LDA predicts that Fe1 Rh4 (R-3m) has a density of electronic states g(E) within roughly 0.2 eV on either side of the Fermi level of 1.304 states/eV per atom, a spin polarisation in the vicinity of the Fermi level of -3.22 % and a largest atomic spin magnetic moment of 2.489 Bohr magnetons. LDA predicts that S5 Se1 W2 Zr1 (Cm) (on the lattice of ZrHf2SeS5) has a density of electronic states g(E) within roughly 0.2 eV on either side of the Fermi level of 0.737 states/eV per atom. r2SCAN predicts that Ni6 Pb1 Ti1 (P4/mmm) (on the lattice of TiNi6Ge) has a density of electronic states g(E) within roughly 0.2 eV on either side of the Fermi level of 0.369 states/eV per atom, a Voigt–Reuss–Hill shear modulus of 115.9 GPa, an E_VRH of 306.7 GPa, an elastic stiffness constant C11 of 398.8 GPa, an elastic stiffness constant C12 of 237.7 GPa and an elastic stiffness constant C13 of 238.5 GPa. HSE06 predicts that Al5 Co1 Ni4 (P3m1) (-3.6% biaxial strain in the (0001) plane, other dimensions held) has a density of electronic states g(E) within roughly 0.2 eV on either side of the Fermi level of 0.311 states/eV per atom, a spin polarisation in the vicinity of the Fermi level of -15.91 % and a largest atomic spin magnetic moment of 1.755 Bohr magnetons. r2SCAN predicts that Co1 Pt5 Zn4 (P4/mmm) (-0.5% biaxial strain in the (001) plane) has a density of electronic states g(E) within roughly 0.2 eV on either side of the Fermi level of 0.323 states/eV per atom, a spin polarisation in the vicinity of the Fermi level of -27.71 %, a largest atomic spin magnetic moment of 2.235 Bohr magnetons, a strain energy per atom of 0.594 meV per atom and a mean in-plane normal stress in the tension-positive convention of -1.309 GPa. LDA predicts that Ge1 Hf1 Ta1 (P4/nmm) (at 5 GPa) has a density of electronic states g(E) within roughly 0.2 eV on either side of the Fermi level of 0.349 states/eV per atom. rMS-RPBEl predicts that Al4 Co1 Fe3 (P4/mmm) has a density of electronic states g(E) within roughly 0.2 eV on either side of the Fermi level of 0.794 states/eV per atom, a spin polarisation in the vicinity of the Fermi level of -68.26 % and a largest atomic spin magnetic moment of 0.826 Bohr magnetons. r²SCAN+SOC predicts that Zr6CuTe2 (P-62m) has a density of electronic states g(E) within roughly 0.2 eV on either side of the Fermi level of 0.502 states/eV per atom.